Formula & Symmetry & System & Functional & Remark & Result \\
\hline
ThLi$_2$P$_2$ & P$\bar{3}$m1 & - & r2SCAN & - & E$_f$ -1.23 eV atom⁻¹ \\
Ag3Sn & P63/mmc & - & r2SCAN & - & magnetization M 0.00 μB per atom \\
sodium tin bromide & R3c, no. 161 & - & r2SCAN+rVV10 & - & maximum thickness-extensional electromechanical coupling k_t² 42.9 %; maximum longitudinal piezoelectric stress coefficient 1.58 C/m²; maximum e$_{31}$,f 1.21 C/m²; largest ratio of the squared effective piezoelectric coefficient e$_{31}$,f to the absolute permittivity 4.5 GPa; piezoelectric d coefficient for hydrostatic loading 91.0 pC/N; lowest eigenvalue of the piezoelectric strain tensor d$_{3jk}$ (field along polar axis 3) 17.4 pC/N \\
AlMgCa & Imma & wavelength: 300, thickness: 10 & PBEsol & - & smallest eigenvalue of the plasma frequency tensor 4.66 eV; ratio of the second-largest to the largest principal plasma energy 0.78; R(300 nm) 60 %; plasmonic FOM (−Re ε/Im ε) at 300 nm 0.97; CIE 1976 lightness (L*) 84; a* value 2 \\
K$_3$AsO$_4$ & Pnma & - & r2SCAN & - & theoretical energy gap 4.31 eV \\
AlInS$_3$ & R3m & - & r2SCAN+rVV10 & - & atomic volume 21.5 Å^3/atom \\
Dy2AuAl6Si4 & R-3m & - & PBEsol, quasi-harmonic to first order & - & mean linear CTE (300–1000 K, PBEsol) 10.7 ppm/°C; average linear thermal expansion coefficient at room temperature (PBEsol) 9.8 ppm/°C; average Grüneisen parameter at room temperature (PBEsol) 1.36; PBEsol temperature derivative of pressure at constant volume at room temperature 2.62 MPa/K \\
YPS & Pnma & - & r2SCAN & without LO-TO splitting & highest Γ-point phonon frequency 420 1/cm \\